Calculated properties

crystal; symmetry; case; method; remark; log10 diffusivity (m²/s, T = 100 °C); log10 diffusivity (m²/s, T = 400 °C); log10 diffusivity (m²/s, T = 800 °C); diffusion activation energy Q (from the slope of the Arrhenius plot at 400 °C) [eV]; common logarithm of the diffusion frequency factor D₀ in m²/s at 400 °C
W; Pm-3n; P diffusing interstitially; r2SCAN+rVV10 + harmonic transition-state theory on rescaled r2SCAN geometries and vibrations; "not checked against measurements; most of the impurity would be trapped at vacancies, so a measured diffusivity would be lower"; -12.1; -9.4; -8.2; 0.44; -6.1
Ti; P6_3/mmc; S diffusing interstitially, fast-diffusion direction, parallel to the (001) plane; RPBE + harmonic transition-state theory on rescaled r2SCAN geometries and vibrations; not checked against measurements; -21.0; -14.2; -11.1; 1.12; -5.8